Compound  Space group  Method  ΔEf [eV atom⁻¹]
MgGeF6  P-31c  GGA-PBEsol  -2.9